{"formula": "α-cristobalite SiO2(101) with 4.9 single silanols per nm²", "case": "band of the Si-O stretch of O bonded to Ru and Si (mixed with the bend of CH bonded to two C and Ru; C-C stretch of CH bonded to two C and Ru; 2 modes per cell) at the reacting site before the step O-Ru(C5H5)* + H2O → O-Ru(OH)* + CpH (earlier: RuCp2 binds at O-H and loses Cp as CpH), 1.6 nm² cell", "xc": "rev-vdW-DF2", "remark": "not checked against measurements", "IR intensity per cell with the field normal to the surface [km/mol]": 77}
{"formula": "Si(110) covered with hydrogen except at the reacting site", "case": "band of the Si-H stretch of SiH bonded to three Si (the higher in wavenumber of 2 such; 3 modes per cell) at the reacting site after the step GaCl3(g) → GaCl2* + Cl* (at two bonded surface atoms (bare Si and bare Si)), computational cell 1.3 nm² in area", "xc": "r2SCAN+rVV10", "remark": "not checked against measurements; the product may have lower forms", "IR intensity per cell with the field normal to the surface [km/mol]": 12}
{"formula": "β-Si₃N₄(0001) with surface densities of 6.0 nm⁻² for OH and 6.0 nm⁻² for NH", "case": "band of the bend of NH bonded to two Si (the higher in wavenumber of 2 such; one mode per cell) at the reacting site before the step O-H* + Hf(NMe2)4 → O-Hf(NMe2)3* + HNMe2, computational cell 1.5 nm² in area", "xc": "rev-vdW-DF2", "remark": "not checked against measurements", "IR intensity per cell with the field normal to the surface [km/mol]": 11}
{"formula": "amorphous HfO₂ with 6.7 OH/nm²", "case": "band of the Hf-O stretch of OH bonded to two Hf (one mode per cell) at the reacting site before the step O-H* + O-HfCl3* → (O)2HfCl2* + HCl (earlier: HfCl4 binds at O-H and loses Cl as HCl), computational cell 1.2 nm² in area", "xc": "r2SCAN+rVV10", "remark": "not checked against measurements; one small patch, and a learned potential made the glass; less sure, as it couples to atoms that were held", "IR intensity per cell with the field normal to the surface [km/mol]": 2.8}
{"formula": "amorphous InGaZnO₄ with 6.9 OH/nm²", "case": "band of the Hf-O stretch of OH bonded to Ga and Hf (one mode per cell) at the reacting site after the step O-H* + HfCl4 → O-HfCl3* + HCl, computational cell 1.2 nm² in area", "xc": "PBEsol", "remark": "not checked against measurements; one small patch, and a learned potential made the glass; the product may have lower forms", "IR intensity per cell with the field normal to the surface [km/mol]": 13}